First-principles data

* W-Ir-Co-Cu compound WIrCoCu in F-43m, no. 216, pressure: 2 GPa: DFT (LDA) magnetization M 0.23 μB/atom
* ZrTiMn2Co2 in Pc: DFT-r2SCAN (remark: doubtful) magnetization M 0.88 μB/atom
* Mn2SnSe4 in I-42m, on the lattice of Mn2GeSe4: DFT (LDA) magnetization M 0.00 μB/atom
* Cr2S2ClI in Pmm2: DFT-HSE06 magnetization M 1.00 μB/atom
* Hf-Cr-Al compound HfCrAl6 in P4/mmm, no. 123: DFT-PBEsol magnetization M 0.21 μB/atom
* Cr-Co compound CrCo5 in Cmmm, no. 65: DFT (LDA) magnetization M 0.00 μB/atom
* AlB2-type MnB2 in P6/mmm, no. 191: OFR2 magnetization M 0.00 μB/atom [measured: saturation moment per atom 0.19 μB (per Mn atom, corrected for Mn3B4 impurity)]
* Fe-Mn-Ni compound FeMn2Ni in P2/m, no. 10: DFT (LDA) (remark: doubtful) magnetization M 0.34 μB/atom
* AlVNb2O8 in Cm, spins ferromagnetic: TM magnetization M 0.17 μB/atom
* Mn-Co-In compound Mn5CoIn6 in Immm, no. 71: DFT-HSE06 magnetization M 1.80 μB/atom
* MnGe3Te4 in R-3m, no. 166: DFT (LDA) magnetization M 0.02 μB/atom
* Gd2ScO2 in I4/mmm: DFT-PBEsol magnetization M 3.18 μB/atom